{"formula": "tetragonal Tl2NbO3F", "sg": "I4mm", "case": "-1.5% strain applied along the [100] axis", "xc": "DFT (LDA)", "calculated smallest direct gap [eV]": 2.522}
{"formula": "V2MoO8", "sg": "Cmm2", "case": "-1.5% uniaxial strain along [100]", "xc": "GW (G₀W₀@r2SCAN)", "calculated smallest direct gap [eV]": 2.585}